compound; case; method; remark; result
gas-phase reaction AlH2Cl + H2 → AlH3 + HCl; -; collision-limit rate theory on ωB97M-V//ωB97X-D3(BJ); "this method missed its lab check on rates; no saddle was found, and the real rate may be far lower"; "log10 of an upper bound on the rate constant in cm³ molecule⁻¹ s⁻¹ (100 °C, high-pressure limit) -29.8; log10 of an upper bound on the rate constant in cm³ molecule⁻¹ s⁻¹ (200 °C, high-pressure limit) -25.4; log10 of an upper bound on the rate constant in cm³ molecule⁻¹ s⁻¹ (300 °C, high-pressure limit) -22.4; log10 of an upper bound on the rate constant in cm³ molecule⁻¹ s⁻¹ (400 °C, high-pressure limit) -20.4"
gas-phase reaction between MoF5 and SiF2 yielding the insertion product Mo(SiF3)F4; -; collision theory for hard spheres 5 Å across; "not checked against measurements; no saddle was found, and the real rate may be far lower; one step's saddle wasn't found in DFT; may be far slower at low pressure"; "log10 of an upper bound on the rate constant in cm³ molecule⁻¹ s⁻¹ (100 °C, high-pressure limit) -9.5; log10 of an upper bound on the rate constant in cm³ molecule⁻¹ s⁻¹ (200 °C, high-pressure limit) -9.5; log10 of an upper bound on the rate constant in cm³ molecule⁻¹ s⁻¹ (300 °C, high-pressure limit) -9.4; log10 of an upper bound on the rate constant in cm³ molecule⁻¹ s⁻¹ (400 °C, high-pressure limit) -9.4"
gas-phase reaction Sc(CH3O)Br2 + CH3OH → Sc(CH3O)2Br + HBr; -; collision-limit rate theory on CCSD(T)//ωB97X-D3(BJ); "the same calculation in ωB97M-V missed its lab check on rates; no saddle was found, and the real rate may be far lower; the pair may be trapped as a complex"; "log10 of an upper bound on the rate constant in cm³ molecule⁻¹ s⁻¹ (100 °C, high-pressure limit) -14.0; log10 of an upper bound on the rate constant in cm³ molecule⁻¹ s⁻¹ (200 °C, high-pressure limit) -13.1; log10 of an upper bound on the rate constant in cm³ molecule⁻¹ s⁻¹ (300 °C, high-pressure limit) -12.6; log10 of an upper bound on the rate constant in cm³ molecule⁻¹ s⁻¹ (400 °C, high-pressure limit) -12.2"
gas-phase reaction Al(CH3O)2F + CH3OH → Al(CH3O)3 + HF; -; collision-limit rate theory on PBE0-D3(BJ)//ωB97X-D3(BJ); "the same calculation in ωB97M-V missed its lab check on rates; no saddle was found, and the real rate may be far lower"; "log10 of an upper bound on the rate constant in cm³ molecule⁻¹ s⁻¹ (100 °C, high-pressure limit) -17.3; log10 of an upper bound on the rate constant in cm³ molecule⁻¹ s⁻¹ (200 °C, high-pressure limit) -15.9; log10 of an upper bound on the rate constant in cm³ molecule⁻¹ s⁻¹ (300 °C, high-pressure limit) -15.0; log10 of an upper bound on the rate constant in cm³ molecule⁻¹ s⁻¹ (400 °C, high-pressure limit) -14.4"
Hf(N(CH3)2)4 + Al(CH3)3 → Hf(N(CH3)2)3(CH3) + Al(N(CH3)2)(CH3)2 (gas phase); -; collision-limit rate theory on PBE0-D3(BJ)//ωB97X-D3(BJ); "not checked against measurements; no saddle was found, and the real rate may be far lower; one step's saddle wasn't found in DFT; the pair may be trapped as a complex"; "log10 of an upper bound on the rate constant in cm³ molecule⁻¹ s⁻¹ (100 °C, high-pressure limit) -10.7; log10 of an upper bound on the rate constant in cm³ molecule⁻¹ s⁻¹ (200 °C, high-pressure limit) -10.4; log10 of an upper bound on the rate constant in cm³ molecule⁻¹ s⁻¹ (300 °C, high-pressure limit) -10.2; log10 of an upper bound on the rate constant in cm³ molecule⁻¹ s⁻¹ (400 °C, high-pressure limit) -10.0"
ZrHF3 + BH3 → ZrH2F2 + BH2F (gas-phase ligand exchange); -; collision-limit rate theory on PBE0-D3(BJ)//ωB97X-D3(BJ); "not checked against measurements; no saddle was found, and the real rate may be far lower; the pair may be trapped as a complex"; "log10 of an upper bound on the rate constant in cm³ molecule⁻¹ s⁻¹ (100 °C, high-pressure limit) -19.9; log10 of an upper bound on the rate constant in cm³ molecule⁻¹ s⁻¹ (200 °C, high-pressure limit) -17.5; log10 of an upper bound on the rate constant in cm³ molecule⁻¹ s⁻¹ (300 °C, high-pressure limit) -15.9; log10 of an upper bound on the rate constant in cm³ molecule⁻¹ s⁻¹ (400 °C, high-pressure limit) -14.7"
the gas-phase ligand exchange CuI + SiH(CH3)3 → CuH + SiI(CH3)3; -; collision-limit rate theory on CCSD(T)//ωB97X-D3(BJ); "not checked against measurements; no saddle was found, and the real rate may be far lower"; "log10 of an upper bound on the rate constant in cm³ molecule⁻¹ s⁻¹ (100 °C, high-pressure limit) -18.6; log10 of an upper bound on the rate constant in cm³ molecule⁻¹ s⁻¹ (200 °C, high-pressure limit) -16.7; log10 of an upper bound on the rate constant in cm³ molecule⁻¹ s⁻¹ (300 °C, high-pressure limit) -15.5; log10 of an upper bound on the rate constant in cm³ molecule⁻¹ s⁻¹ (400 °C, high-pressure limit) -14.6"
the gas-phase protolysis Ni(tmeda)Cl2 + H2O2 → Ni(tmeda)(OOH)Cl + HCl; tmeda: tetramethylethylenediamine; collision-limit rate theory on PW6B95-D3(BJ)//ωB97X-D3(BJ); "the same calculation in ωB97M-V missed its lab check on rates; no saddle was found, and the real rate may be far lower"; "log10 of an upper bound on the rate constant in cm³ molecule⁻¹ s⁻¹ (100 °C, high-pressure limit) -20.6; log10 of an upper bound on the rate constant in cm³ molecule⁻¹ s⁻¹ (200 °C, high-pressure limit) -18.4; log10 of an upper bound on the rate constant in cm³ molecule⁻¹ s⁻¹ (300 °C, high-pressure limit) -16.9; log10 of an upper bound on the rate constant in cm³ molecule⁻¹ s⁻¹ (400 °C, high-pressure limit) -15.9"
the gas-phase protolysis ScHBr2 + H2 → ScH2Br + HBr; -; collision-limit rate theory on PW6B95-D3(BJ)//ωB97X-D3(BJ); "the same calculation in ωB97M-V missed its lab check on rates; no saddle was found, and the real rate may be far lower"; "log10 of an upper bound on the rate constant in cm³ molecule⁻¹ s⁻¹ (100 °C, high-pressure limit) -39.1; log10 of an upper bound on the rate constant in cm³ molecule⁻¹ s⁻¹ (200 °C, high-pressure limit) -32.5; log10 of an upper bound on the rate constant in cm³ molecule⁻¹ s⁻¹ (300 °C, high-pressure limit) -28.2; log10 of an upper bound on the rate constant in cm³ molecule⁻¹ s⁻¹ (400 °C, high-pressure limit) -25.2"
the gas-phase protolysis ScBr3 + CH3CH(CH3)OH → Sc(CH3CH(CH3)O)Br2 + HBr; -; collision-limit rate theory on r2SCAN-D4//ωB97X-D3(BJ); "the same calculation in ωB97M-V missed its lab check on rates; no saddle was found, and the real rate may be far lower; the pair may be trapped as a complex"; "log10 of an upper bound on the rate constant in cm³ molecule⁻¹ s⁻¹ (100 °C, high-pressure limit) -11.0; log10 of an upper bound on the rate constant in cm³ molecule⁻¹ s⁻¹ (200 °C, high-pressure limit) -10.8; log10 of an upper bound on the rate constant in cm³ molecule⁻¹ s⁻¹ (300 °C, high-pressure limit) -10.7; log10 of an upper bound on the rate constant in cm³ molecule⁻¹ s⁻¹ (400 °C, high-pressure limit) -10.6"
the gas-phase ligand exchange TaH3F2 + BH3 → TaH4F + BH2F; -; collision-limit rate theory on PW6B95-D3(BJ)//ωB97X-D3(BJ); "not checked against measurements; no saddle was found, and the real rate may be far lower; the pair may be trapped as a complex"; "log10 of an upper bound on the rate constant in cm³ molecule⁻¹ s⁻¹ (100 °C, high-pressure limit) -19.0; log10 of an upper bound on the rate constant in cm³ molecule⁻¹ s⁻¹ (200 °C, high-pressure limit) -16.6; log10 of an upper bound on the rate constant in cm³ molecule⁻¹ s⁻¹ (300 °C, high-pressure limit) -15.1; log10 of an upper bound on the rate constant in cm³ molecule⁻¹ s⁻¹ (400 °C, high-pressure limit) -14.0"
gas-phase reaction TiH(CH3)Cl2 + H2 → TiH2(CH3)Cl + HCl; -; collision-limit rate theory on r2SCAN-D4//ωB97X-D3(BJ); "the same calculation in ωB97M-V missed its lab check on rates; no saddle was found, and the real rate may be far lower"; "log10 of an upper bound on the rate constant in cm³ molecule⁻¹ s⁻¹ (100 °C, high-pressure limit) -37.0; log10 of an upper bound on the rate constant in cm³ molecule⁻¹ s⁻¹ (200 °C, high-pressure limit) -30.8; log10 of an upper bound on the rate constant in cm³ molecule⁻¹ s⁻¹ (300 °C, high-pressure limit) -26.8; log10 of an upper bound on the rate constant in cm³ molecule⁻¹ s⁻¹ (400 °C, high-pressure limit) -24.0"
Hf(CH3O)4 + Zn(C2H5)2 → Hf(C2H5)(CH3O)3 + Zn(C2H5)(CH3O) (gas-phase ligand exchange); -; collision-limit rate theory on r2SCAN-D4//ωB97X-D3(BJ); "not checked against measurements; no saddle was found, and the real rate may be far lower"; "log10 of an upper bound on the rate constant in cm³ molecule⁻¹ s⁻¹ (100 °C, high-pressure limit) -22.8; log10 of an upper bound on the rate constant in cm³ molecule⁻¹ s⁻¹ (200 °C, high-pressure limit) -19.6; log10 of an upper bound on the rate constant in cm³ molecule⁻¹ s⁻¹ (300 °C, high-pressure limit) -17.5; log10 of an upper bound on the rate constant in cm³ molecule⁻¹ s⁻¹ (400 °C, high-pressure limit) -16.0"
W(CH3)2F4 + Al(CH3)3 → W(CH3)3F3 + Al(CH3)2F (gas-phase ligand exchange); -; collision theory for hard spheres 5 Å across; "not checked against measurements; no saddle was found, and the real rate may be far lower; a second search found a slower path, over a saddle"; "log10 of an upper bound on the rate constant in cm³ molecule⁻¹ s⁻¹ (100 °C, high-pressure limit) -9.5; log10 of an upper bound on the rate constant in cm³ molecule⁻¹ s⁻¹ (200 °C, high-pressure limit) -9.5; log10 of an upper bound on the rate constant in cm³ molecule⁻¹ s⁻¹ (300 °C, high-pressure limit) -9.4; log10 of an upper bound on the rate constant in cm³ molecule⁻¹ s⁻¹ (400 °C, high-pressure limit) -9.4"
gas-phase oxidative addition CoCp(CO) + GeH4 → CoH(GeH3)Cp(CO); -; collision-limit rate theory on PW6B95-D3(BJ)//ωB97X-D3(BJ); "the same calculation in ωB97M-V missed its lab check on rates; no saddle was found, and the real rate may be far lower; needs a change of spin, so may be far slower; may be far slower at low pressure"; "log10 of an upper bound on the rate constant in cm³ molecule⁻¹ s⁻¹ (100 °C, singlet path, high-pressure limit) -9.5; log10 of an upper bound on the rate constant in cm³ molecule⁻¹ s⁻¹ (200 °C, singlet path, high-pressure limit) -9.5; log10 of an upper bound on the rate constant in cm³ molecule⁻¹ s⁻¹ (300 °C, singlet path, high-pressure limit) -9.7; log10 of an upper bound on the rate constant in cm³ molecule⁻¹ s⁻¹ (400 °C, singlet path, high-pressure limit) -10.1"
the gas-phase protolysis InF3 + H2O2 → In(OOH)F2 + HF; -; collision-limit rate theory on PBE0-D3(BJ)//ωB97X-D3(BJ); "the same calculation in ωB97M-V missed its lab check on rates; no saddle was found, and the real rate may be far lower"; "log10 of an upper bound on the rate constant in cm³ molecule⁻¹ s⁻¹ (100 °C, high-pressure limit) -13.0; log10 of an upper bound on the rate constant in cm³ molecule⁻¹ s⁻¹ (200 °C, high-pressure limit) -12.2; log10 of an upper bound on the rate constant in cm³ molecule⁻¹ s⁻¹ (300 °C, high-pressure limit) -11.7; log10 of an upper bound on the rate constant in cm³ molecule⁻¹ s⁻¹ (400 °C, high-pressure limit) -11.3"
gas-phase Cl/N(CH3)2 exchange between PtCl2(CO)2 and Al(N(CH3)2)3 yielding Pt(N(CH3)2)Cl(CO)2 and Al(N(CH3)2)2Cl; -; collision-limit rate theory on r2SCAN-D4//ωB97X-D3(BJ); "not checked against measurements; no saddle was found, and the real rate may be far lower; one step's saddle wasn't found in DFT; the pair may be trapped as a complex"; "log10 of an upper bound on the rate constant in cm³ molecule⁻¹ s⁻¹ (100 °C, high-pressure limit) -9.7; log10 of an upper bound on the rate constant in cm³ molecule⁻¹ s⁻¹ (200 °C, high-pressure limit) -9.7; log10 of an upper bound on the rate constant in cm³ molecule⁻¹ s⁻¹ (300 °C, high-pressure limit) -9.6; log10 of an upper bound on the rate constant in cm³ molecule⁻¹ s⁻¹ (400 °C, high-pressure limit) -9.6"
gas-phase reaction Sn(NH2)2Cl2 + NH3 → Sn(NH2)3Cl + HCl; -; collision-limit rate theory on PBE0-D3(BJ)//ωB97X-D3(BJ); "the same calculation in ωB97M-V missed its lab check on rates; no saddle was found, and the real rate may be far lower"; "log10 of an upper bound on the rate constant in cm³ molecule⁻¹ s⁻¹ (100 °C, high-pressure limit) -21.3; log10 of an upper bound on the rate constant in cm³ molecule⁻¹ s⁻¹ (200 °C, high-pressure limit) -18.8; log10 of an upper bound on the rate constant in cm³ molecule⁻¹ s⁻¹ (300 °C, high-pressure limit) -17.1; log10 of an upper bound on the rate constant in cm³ molecule⁻¹ s⁻¹ (400 °C, high-pressure limit) -15.9"
protolytic cleavage of a ligand from IrCl3 by CH3CH(CH3)OH yielding Ir(CH3CH(CH3)O)Cl2 and HCl in the gas phase; -; collision-limit rate theory on PW6B95-D3(BJ)//ωB97X-D3(BJ); "the same calculation in ωB97M-V missed its lab check on rates; no saddle was found, and the real rate may be far lower; needs a change of spin, so may be far slower; the pair may be trapped as a complex; strong spin-orbit coupling is left out"; "log10 of an upper bound on the rate constant in cm³ molecule⁻¹ s⁻¹ (100 °C, singlet path, high-pressure limit) -13.9; log10 of an upper bound on the rate constant in cm³ molecule⁻¹ s⁻¹ (200 °C, singlet path, high-pressure limit) -13.5; log10 of an upper bound on the rate constant in cm³ molecule⁻¹ s⁻¹ (300 °C, singlet path, high-pressure limit) -13.3; log10 of an upper bound on the rate constant in cm³ molecule⁻¹ s⁻¹ (400 °C, singlet path, high-pressure limit) -13.1"